PET-OMat-S (machine-learned potential) run on VTaNbC3 (space group P4mm) finished: K_0 = 294 GPa
DFT-PBEsol run on SrZn2SiAs (space group I4mm) finished: K_0 = 64 GPa
DFT-PBEsol run on Ga3B4P7 (space group I-4m2) finished: K_0 = 124 GPa
rVV10 run on CdAsSe3 (space group R-3) finished: K_0 = 31 GPa
hybrid DFT (HSE06) run on Ba2Hg3Ga (space group Pmm2) finished: K_0 = 30 GPa
MACE-MPA-0 (machine-learned potential) run on Sr4Zr3PbO12 (space group Im-3m) finished: K_0 = 143 GPa
PET-OMAD-S (machine-learned potential) run on CuAg (space group P-6m2) finished: K_0 = 131 GPa
DFT-PBEsol run on CuBS2 (space group I-42d) finished: K_0 = 128 GPa